DFT results

Fe4S3Te (P4mm, no. 99) by vdW-DF → density of states within about 0.2 eV of the Fermi energy 0.627 states/eV per atom, maximum spin magnetic moment on a single atom 0.038 μB
CdZnSeTe (R3m, no. 160) by HSE06@PBE → computed direct gap Eg,dir 1.464 eV
CoPtCu (P3m1, no. 156) by PBEsol → average volume per atom 12.6 Å³ per atom
Ba2ZrMoO6 (Fm-3m), -2.4% uniaxial strain along [111] by LDA → average volume per atom 13.3 Å³ per atom
ZrO2 (P42/nmc), -1.5% biaxial strain in the (001) plane, other dimensions held by HSE06@PBE → computed E_gap 6.14 eV [observed: unstrained ZrO2 (tetragonal, P42/nmc): band gap 5.8 eV]
Sr2H2ClBr (P4mm), at 12 GPa by PBE+D2 → computed E_gap 3.03 eV
CuIn2Al3O8 (Cm, no. 8) by LDA (remark: doubtful: it includes the strain energy of another functional's geometry) → E_form -2.45 eV/atom
HfNbCN (P4/mmm, no. 123), (001) plane strained biaxially by +0.5% by SevenNet-0 (machine-learned potential) → lowest q = 0 optical phonon frequency ν_opt (minus sign if imaginary) 88.73 cm-1